First-principles data

[AsO2(C3H2O4)(OH)]2- (solvent: water), tetrahedral, singlet, ligand bound by 1 carboxyl O; ligand, in any protonation state: malonate; B3LYP-D4/C-PCM with 12 explicit outer waters; average As–O bond distance for coordinated carboxy groups 1.834 Å; mean As–oxo bond distance 1.659 Å; mean As–OH bond distance 1.736 Å; no. of H-bonds donated to outer H₂O 0.00; total number of HBs accepted from the outer solvating waters 9